Within DFT-PBEsol, a free-standing 2D crystal of MoWSTe3 (space group Pmc21) (1L) (remark: doubtful: it includes the strain energy of another functional's geometry) is found to have an energy of formation of -0.35 eV/atom. ordered Hf0.6Zr0.4N (space group R-3m) was studied in optB88-vdW, where its density of states within about 0.4 eV of the Fermi level equals 0.320 states/eV per atom.